Computed values

At the PBE+U level, Ni4Ba5CO13 [Pm] shows an enthalpy of formation of -2.08 eV/atom.
According to GGA-PBEsol, Al4SbP3 [P-43m] has an enthalpy of formation of -0.41 eV/atom.
According to PBE+U, Zn2Mn4Na2O7 [P4_2/mnm] has an enthalpy of formation of -1.79 eV/atom.
According to SevenNet-l3i5 (machine-learned potential), perovskite-type NbRbO3 [Amm2] has an enthalpy of formation of -2.37 eV/atom.
At the GGA-PBE level, Pd4RuV10 [P4_2/mnm] shows an enthalpy of formation of -0.11 eV/atom.
According to GGA-PBEsol, NbSi2CGe2 [P3m1] has an enthalpy of formation of 0.21 eV/atom.
At the GGA-PBEsol level, SnCuAu2 [P-6m2] shows an enthalpy of formation of 0.04 eV/atom.
According to GGA-PBEsol, Al2Ga3InAs6 [Cm] (remark: doubtful: it includes the strain energy of another functional's geometry) has an enthalpy of formation of -0.31 eV/atom.
At the MACE-MPA-0 (machine-learned potential) level, InAlSc2Y2As6 [P2/m] shows an enthalpy of formation of -0.87 eV/atom.
At the GGA-PBEsol level, Co2RuIr [P4/mmm] (remark: doubtful: it includes the strain energy of another functional's geometry) shows an enthalpy of formation of 0.12 eV/atom.
According to DFT-LDA, ordered CuS0.5Se0.5 [P3m1] has an enthalpy of formation of -0.22 eV/atom.
According to r2SCAN meta-GGA, SnZrBa2O6 [Fm-3m] has an enthalpy of formation of -3.10 eV/atom.
According to GGA-PBEsol, Pt3Au [Pm-3m] (remark: doubtful: it includes the strain energy of another functional's geometry) has an enthalpy of formation of 0.08 eV/atom.
According to DFT-LDA, PtNbS4 [P2/m] (remark: doubtful: it includes the strain energy of another functional's geometry) has an enthalpy of formation of -0.76 eV/atom.
According to GGA-PBE, Ga2B2PSb3 [R3m] has an enthalpy of formation of 0.15 eV/atom.
According to GGA-PBE, L21 InCu2Sc has an enthalpy of formation of -0.32 eV/atom.